First-principles data

[r2SCAN+rVV10] amorphous SiO2 surface bearing 4.1 OH per square nanometer, etch step (*O)2SiF2 + CHF3(g) → (*O)SiF3 + *OCHF2 (CHF3 breaking the Si-O back bond; once the site has reacted with 1 HF), 1.45 nm² slab cell, reaction at the Si with starting bonds of 1.57 and 1.58 Å to F and 1.60 and 1.61 Å to O, of which the 1.61 Å one is cleaved (remark: one patch of a glass that a learned potential made; one site of one small amorphous model; the saddle may be that of another motion; the surface is metastable, as it has a lower form; charges from the smooth valence density): transition-state Bader charge q of the reacting silicon atom = 3.29 e, transition-state Bader charge q of the reacting oxygen atom = -1.57 e, transition-state Bader charge q of the reacting carbon atom = 1.62 e, transition-state Bader charge q of the reacting fluorine atom = -0.84 e